Simulation summary

## Fe2CoPt2Ni (space group P4mm), (110) surface, 5.6 Å film
r2SCAN results
remark: doubtful
spin polarization P close to the Fermi level: -71.86 %

## 4H(b)-TaSe$_2$, vanadium atom occupying a tantalum lattice site (site 2 of 2), with 25% vanadium
PBEsol results
remark: doubtful
spin polarization P close to the Fermi level: -9.85 %
total spin magnetic moment of the cell: 0.829 μ_B

## MnPt$_2$Sn$_4$ (space group R$\bar{3}$m), (10$\bar{1}$1) surface, 11.1 Å thick film
r2SCAN results
remark: doubtful
spin polarization P close to the Fermi level: -6.25 %

## EuAu2Ge2 (space group I4/mmm), (100) surface, 8.8 Å film
HSE06 results
spin polarization P close to the Fermi level: 0.85 %
maximum atom-resolved spin moment: 6.992 μ_B

## V$_2$Ir$_3$Pt$_3$ (space group P$\bar{6}$m2), point defect Fe$_{V}$ (site 2 of 2), 1 out of 6
r2SCAN results
spin polarization P close to the Fermi level: 17.59 %
total spin magnetic moment of the cell: 6.169 μ_B
maximum atom-resolved spin moment: 3.430 μ_B

## Sr$_3$Fe$_2$CoO$_9$ (space group P$\bar{3}$m1), point defect Ca$_{Sr}$ (site 2 of 2), 1 out of 9
r2SCAN results
spin polarization P close to the Fermi level: -31.94 %
total spin magnetic moment of the cell: 29.27 μ_B
maximum atom-resolved spin moment: 3.115 μ_B

## Zr$_2$Ti$_2$CrN$_5$ (space group I4/mmm), (110) surface, 4.4 Å thick film
BLYP results
spin polarization P close to the Fermi level: -5.87 %
maximum atom-resolved spin moment: 3.039 μ_B

## Heusler Rh$_2$NiSn, point defect Pd$_{Rh}$, 1 out of 16
PBEsol results
remark: doubtful: the average over energy may be far from the value at the Fermi level itself, and can even change the other way
spin polarization P close to the Fermi level: -41.39 %

## AcIrCoO6 (space group P312)
PBEsol results
spin polarization P close to the Fermi level: -5.93 %
maximum atom-resolved spin moment: 0.812 μ_B

## MgMnZn$_6$ (space group Amm2), (010) surface, 4.1 Å thick film
AM05 results
remark: doubtful
spin polarization P close to the Fermi level: -1.28 %

## RhNiCu4 (space group P4/mmm), (110) surface, 5.4 Å film
mBEEF results
spin polarization P close to the Fermi level: -46.26 %
maximum atom-resolved spin moment: 0.847 μ_B

## AuCu$_3$ (space group P6$_3$/mmc), point defect Mn$_{Cu}$, 1 out of 18
r²SCAN+rVV10 results
spin polarization P close to the Fermi level: -3.95 %
total spin magnetic moment of the cell: 4.231 μ_B
maximum atom-resolved spin moment: 4.130 μ_B